- TiV5W3Ag (P4/nmm): PBEsol net magnetization 0.0 μB per atom
- CF₂(101) surface (Pnma, No. 62): r²SCAN+rVV10 ionisation energy 8.0 eV
- half-Heusler NbRuSb (F-43m, No. 216): r²SCAN+rVV10 bulk modulus B 187 GPa
- La₅Si₄ (P6/mmm, No. 191): r²SCAN bulk modulus B 63 GPa
- Mo₂Re₃O₂N₈H₅ (Cm, No. 8): HSE06 calculated band gap Eg 0.9 eV
- Co₃Ga(10-10) surface (P6₃/mmc, No. 194): r²SCAN r2SCAN-calculated energy of nondissociative adsorption of NH₃ -0.62 eV
- InSnI4 (P1): r²SCAN calculated band gap Eg 1.8 eV
- Sr₅Ta₆O₂₀ (P2₁, No. 4): r²SCAN+rVV10 bulk modulus B 129 GPa
- LiSrCaMg₂AlN₄ (P2/m, No. 10): a fit to the RPA's screening (on r²SCAN's bands) inverse screening length μ 1.31 Å⁻¹
- NiCo₄Te₁₀ (C2/m, No. 12): r²SCAN D_calc 7.44 g/cm^3, signed distance to the hull of all other phases (positive above) 10 meV atom⁻¹, energy of cohesion 3.26 eV atom⁻¹, density of states at the Fermi energy 0.39 per eV per atom
- K₂Nb₄WO₉ (P4mm, No. 99): r²SCAN ΔHf -2.4 eV atom⁻¹
- Ag3CdGa2Te6 (Pm): r²SCAN mean atomic volume 32 Å3/atom